Compound & Symmetry & Theory & ΔE_f [eV/atom] \\
\hline
monoclinic AuS (gold monosulfide) & No. 14 & r2SCAN+rVV10 & -0.08 \\